According to harmonic transition-state theory on RPBE//rev-vdW-DF2, the reaction IrF6* → IrF5* + F* on Si-terminated IrSi(011) (axes b < a < c) precovered with 7.6 Si per nm² (in-plane cell area 1.57 nm²) (remark: the surface itself rearranges; an adsorbed state may be short-lived; it may split as it lands; may be too fast, as any rise to the separated fragments isn't counted; further bonds break past the saddle) has a log10 of the forward rate constant in s⁻¹ (200 °C) of 12.2, a log10 of the forward rate constant in s⁻¹ (300 °C) of 12.3 and a log10 of the forward rate constant in s⁻¹ (400 °C) of 12.5. According to rev-vdW-DF2, bond cleavage in HCOOH* to yield COOH* and H* on Rh(111) with an acetylacetonate adlayer of 1.9 ligands nm⁻² (1.57 nm² cell, acac: acetylacetonate) (remark: this method missed its lab check on clean surfaces' barriers; any barrier to entering the layer is left out) has an energy of the transition state relative to the gas-phase reactant of -0.41 eV.